{"formula": "SmAsSe", "sg": "P4/nmm", "case": "-3.6% equibiaxial strain in (001)", "xc": "DFT (PBEsol)", "electronic density of states near the Fermi level (within about 0.2 eV) [states/eV per atom]": 2.828, "degree of spin polarisation around EF [%]": 89.30, "maximum local spin moment [Bohr magnetons]": 5.179, "strain-induced change in total energy [meV atom⁻¹]": 30.58, "mean biaxial stress (tension positive) [GPa]": -6.141}
{"formula": "ZnCdMnNbO6", "sg": "P1", "case": "AFM, alternating (010) planes", "xc": "HISS", "volume [A^3/atom]": 11.1}
{"formula": "rhombohedral Ba2BiTaO6", "xc": "EV93", "median optical transition energy [eV]": 6.789}
{"formula": "Ir2Pt7", "sg": "P-31m", "xc": "HISS", "calculated band gap Eg [eV]": 0.00}